Computed values

Formula  Symmetry  Method  Result
Fe₆ZnInN₂  R3̄m  r²SCAN  imaginary part of the interband dielectric function at 0.5 eV 39; imaginary part of the interband dielectric function at 0.75 eV 43; imaginary part of the interband dielectric function at 1 eV 26; imaginary part of the interband dielectric function at 1.25 eV 19; imaginary part of the interband dielectric function at 1.5 eV 20; imaginary part of the interband dielectric function at 2 eV 13
Ti₃SiN₂  P6₃/mmc  r²SCAN  imaginary part of the interband dielectric function at 0.5 eV 61; imaginary part of the interband dielectric function at 0.75 eV 64; imaginary part of the interband dielectric function at 1 eV 54; imaginary part of the interband dielectric function at 1.25 eV 53; imaginary part of the interband dielectric function at 1.5 eV 50; imaginary part of the interband dielectric function at 2 eV 19
Zr₃CBi  Cmcm  r²SCAN  imaginary part of the interband dielectric function at 3 eV 12; imaginary part of the interband dielectric function at 5 eV 11
Ag₉ZnIn₂  P4/mmm  r²SCAN  imaginary part of the interband dielectric function at 3 eV 5.3; imaginary part of the interband dielectric function at 5 eV 3.4
La₂RhCu₄Ga₃  P4̄m2  r²SCAN  imaginary part of the interband dielectric function at 0.5 eV 88; imaginary part of the interband dielectric function at 0.75 eV 59; imaginary part of the interband dielectric function at 1 eV 33; imaginary part of the interband dielectric function at 1.25 eV 28; imaginary part of the interband dielectric function at 1.5 eV 21; imaginary part of the interband dielectric function at 2 eV 13
V₂PtC  P6₃/mmc  r²SCAN  imaginary part of the interband dielectric function at 0.5 eV 55; imaginary part of the interband dielectric function at 0.75 eV 41; imaginary part of the interband dielectric function at 1 eV 49; imaginary part of the interband dielectric function at 1.25 eV 34; imaginary part of the interband dielectric function at 1.5 eV 31; imaginary part of the interband dielectric function at 2 eV 38
Zr₂Ni₂Ge  P4/mbm  r²SCAN  imaginary part of the interband dielectric function at 3 eV 21; imaginary part of the interband dielectric function at 5 eV 10
ErFe2B2  I4/mmm  r²SCAN  imaginary part of the interband dielectric function at 0.5 eV 30; imaginary part of the interband dielectric function at 0.75 eV 30; imaginary part of the interband dielectric function at 1 eV 27; imaginary part of the interband dielectric function at 1.25 eV 28; imaginary part of the interband dielectric function at 1.5 eV 24; imaginary part of the interband dielectric function at 2 eV 21
Sc₂NS  P6₃/mmc  r²SCAN  imaginary part of the interband dielectric function at 0.5 eV 0.07; imaginary part of the interband dielectric function at 0.75 eV 0.43; imaginary part of the interband dielectric function at 1 eV 1.7; imaginary part of the interband dielectric function at 1.25 eV 5.5; imaginary part of the interband dielectric function at 1.5 eV 7.3; imaginary part of the interband dielectric function at 2 eV 9.0
ScRh₂Sb  I4/mmm  r²SCAN  imaginary part of the interband dielectric function at 0.5 eV 31; imaginary part of the interband dielectric function at 0.75 eV 14; imaginary part of the interband dielectric function at 1 eV 13; imaginary part of the interband dielectric function at 1.25 eV 18; imaginary part of the interband dielectric function at 1.5 eV 42; imaginary part of the interband dielectric function at 2 eV 20
Zr₂Mo  C2/m  r²SCAN  imaginary part of the interband dielectric function at 3 eV 21; imaginary part of the interband dielectric function at 5 eV 10
Sr₂GaSn  Amm2  r²SCAN  imaginary part of the interband dielectric function at 0.5 eV 2.1; imaginary part of the interband dielectric function at 0.75 eV 9.3; imaginary part of the interband dielectric function at 1 eV 7.3; imaginary part of the interband dielectric function at 1.25 eV 12; imaginary part of the interband dielectric function at 1.5 eV 14; imaginary part of the interband dielectric function at 2 eV 17
Ba3N2  P-3m1  r²SCAN+rVV10  imaginary part of the interband dielectric function at 3 eV 5.0; imaginary part of the interband dielectric function at 5 eV 2.8
Sr₆PdPt  R3̄  r²SCAN  imaginary part of the interband dielectric function at 0.5 eV 50; imaginary part of the interband dielectric function at 0.75 eV 32; imaginary part of the interband dielectric function at 1 eV 26; imaginary part of the interband dielectric function at 1.25 eV 21; imaginary part of the interband dielectric function at 1.5 eV 15; imaginary part of the interband dielectric function at 2 eV 6.2
Zr₂GaP  P2₁/m  r²SCAN  imaginary part of the interband dielectric function at 0.5 eV 54; imaginary part of the interband dielectric function at 0.75 eV 43; imaginary part of the interband dielectric function at 1 eV 36; imaginary part of the interband dielectric function at 1.25 eV 30; imaginary part of the interband dielectric function at 1.5 eV 25; imaginary part of the interband dielectric function at 2 eV 19
ScRuIr₂B  P4/mmm  r²SCAN  imaginary part of the interband dielectric function at 3 eV 28; imaginary part of the interband dielectric function at 5 eV 11
ordered Ba₀.₅Ca₀.₅InSn  P3̄m1  r²SCAN  imaginary part of the interband dielectric function at 3 eV 15; imaginary part of the interband dielectric function at 5 eV 6.2
Au₈Zn₃In₂  Cmmm  r²SCAN  imaginary part of the interband dielectric function at 0.5 eV 114; imaginary part of the interband dielectric function at 0.75 eV 57; imaginary part of the interband dielectric function at 1 eV 28; imaginary part of the interband dielectric function at 1.25 eV 16; imaginary part of the interband dielectric function at 1.5 eV 12; imaginary part of the interband dielectric function at 2 eV 11
BaSrAgAu  Amm2  r²SCAN  imaginary part of the interband dielectric function at 3 eV 4.7; imaginary part of the interband dielectric function at 5 eV 4.3
Ca₄Ag₂Ga  R3̄m  r²SCAN  imaginary part of the interband dielectric function at 3 eV 4.8; imaginary part of the interband dielectric function at 5 eV 3.3
Ca3NiGa3Si2  P-62m  r²SCAN  imaginary part of the interband dielectric function at 0.5 eV 10; imaginary part of the interband dielectric function at 0.75 eV 17; imaginary part of the interband dielectric function at 1 eV 23; imaginary part of the interband dielectric function at 1.25 eV 33; imaginary part of the interband dielectric function at 1.5 eV 26; imaginary part of the interband dielectric function at 2 eV 30
Pd₈Ga₂P  C2/m  r²SCAN  imaginary part of the interband dielectric function at 3 eV 12; imaginary part of the interband dielectric function at 5 eV 6.3
LaPd₃Si  P4mm  r²SCAN  imaginary part of the interband dielectric function at 3 eV 12; imaginary part of the interband dielectric function at 5 eV 6.4
CaPt₇Sb₂P₂  I4/mmm  r²SCAN  imaginary part of the interband dielectric function at 0.5 eV 61; imaginary part of the interband dielectric function at 0.75 eV 36; imaginary part of the interband dielectric function at 1 eV 37; imaginary part of the interband dielectric function at 1.25 eV 40; imaginary part of the interband dielectric function at 1.5 eV 31; imaginary part of the interband dielectric function at 2 eV 24
TiPd₈Sb₂  C2/m  r²SCAN  imaginary part of the interband dielectric function at 0.5 eV 68; imaginary part of the interband dielectric function at 0.75 eV 50; imaginary part of the interband dielectric function at 1 eV 41; imaginary part of the interband dielectric function at 1.25 eV 34; imaginary part of the interband dielectric function at 1.5 eV 33; imaginary part of the interband dielectric function at 2 eV 27
Sr₂CoN  P4/mmm  r²SCAN+rVV10  imaginary part of the interband dielectric function at 0.5 eV 30; imaginary part of the interband dielectric function at 0.75 eV 24; imaginary part of the interband dielectric function at 1 eV 16; imaginary part of the interband dielectric function at 1.25 eV 11; imaginary part of the interband dielectric function at 1.5 eV 8.5; imaginary part of the interband dielectric function at 2 eV 12
TbNi₂B₂C  I4/mmm  r²SCAN  imaginary part of the interband dielectric function at 3 eV 12; imaginary part of the interband dielectric function at 5 eV 5.7
MgPdAuGa  F4̄3m  r²SCAN  imaginary part of the interband dielectric function at 3 eV 13; imaginary part of the interband dielectric function at 5 eV 5.2
YZn2Ge  P4/mmm  r²SCAN  imaginary part of the interband dielectric function at 0.5 eV 22; imaginary part of the interband dielectric function at 0.75 eV 20; imaginary part of the interband dielectric function at 1 eV 19; imaginary part of the interband dielectric function at 1.25 eV 34; imaginary part of the interband dielectric function at 1.5 eV 40; imaginary part of the interband dielectric function at 2 eV 29
BaAu₄Bi₂  I4/mmm  r²SCAN+rVV10  imaginary part of the interband dielectric function at 0.5 eV 78; imaginary part of the interband dielectric function at 0.75 eV 46; imaginary part of the interband dielectric function at 1 eV 25; imaginary part of the interband dielectric function at 1.25 eV 18; imaginary part of the interband dielectric function at 1.5 eV 18; imaginary part of the interband dielectric function at 2 eV 14
YRh₂Ge₂  P4/nmm  r²SCAN  imaginary part of the interband dielectric function at 3 eV 9.1; imaginary part of the interband dielectric function at 5 eV 7.2
Zr₆FePd₂  P6̄2m  r²SCAN  imaginary part of the interband dielectric function at 3 eV 15; imaginary part of the interband dielectric function at 5 eV 9.4